Calculated properties

* Y2InB2 in No. 65: r2SCAN (remark: metallic, and in good metals electrons carry most of the heat) bulk over shear modulus 1.36, longitudinal sound speed 5.32 km/s, transverse sound speed 3.24 km/s, mean sound speed 3.58 km/s, Debye temperature 404 K, minimum lattice thermal conductivity 0.94 W/(m K)
* Y5NiRh4 in No. 123: r2SCAN (remark: metallic, and in good metals electrons carry most of the heat) bulk over shear modulus 3.10, longitudinal sound speed 4.53 km/s, transverse sound speed 2.15 km/s, mean sound speed 2.42 km/s, Debye temperature 266 K, minimum lattice thermal conductivity 0.67 W/(m K)
* LaAgTe2 in P21/c: r2SCAN+rVV10 bulk over shear modulus 2.15, longitudinal sound speed 3.31 km/s, transverse sound speed 1.77 km/s, mean sound speed 1.98 km/s, Debye temperature 190 K, minimum lattice thermal conductivity 0.40 W/(m K)
* YZn11Ge in C2/m: r2SCAN (remark: metallic, and in good metals electrons carry most of the heat) bulk over shear modulus 2.03, longitudinal sound speed 4.46 km/s, transverse sound speed 2.43 km/s, mean sound speed 2.71 km/s, Debye temperature 324 K, minimum lattice thermal conductivity 0.83 W/(m K)
* Sr6AuZn in No. 139: r2SCAN (remark: metallic, and in good metals electrons carry most of the heat) bulk over shear modulus 1.67, longitudinal sound speed 2.94 km/s, transverse sound speed 1.70 km/s, mean sound speed 1.89 km/s, Debye temperature 163 K, minimum lattice thermal conductivity 0.30 W/(m K)
* Ti4Co5Ga in No. 123: r2SCAN (remark: metallic, and in good metals electrons carry most of the heat) bulk over shear modulus 1.78, longitudinal sound speed 6.36 km/s, transverse sound speed 3.61 km/s, mean sound speed 4.01 km/s, Debye temperature 508 K, minimum lattice thermal conductivity 1.4 W/(m K)
* Y6C3S2 in C2/m: r2SCAN (remark: metallic, and in good metals electrons carry most of the heat) bulk over shear modulus 1.40, longitudinal sound speed 6.19 km/s, transverse sound speed 3.74 km/s, mean sound speed 4.13 km/s, Debye temperature 451 K, minimum lattice thermal conductivity 1.0 W/(m K)
* chantalite (CaAl2SiO4(OH)4): r2SCAN bulk over shear modulus 1.59, longitudinal sound speed 7.97 km/s, transverse sound speed 4.66 km/s, mean sound speed 5.17 km/s, Debye temperature 744 K, minimum lattice thermal conductivity 2.2 W/(m K)